ZrNO4 (P21/m)
functional: r2SCAN+rVV10
average volume per atom: 12.1 Å³/atom

Co$_{3}$Cd$_{4}$Sn$_{3}$ (Im$\bar{3}$m, cubic)
functional: DFT-r2SCAN
average volume per atom: 19.4 Å³/atom

AuSbS$_{3}$ (P31m, trigonal)
functional: r2SCAN+rVV10
average volume per atom: 25.0 Å³/atom

Fe$_{2}$InO$_{4}$ (Cm, monoclinic)
functional: r2SCAN+U
average volume per atom: 12.1 Å³/atom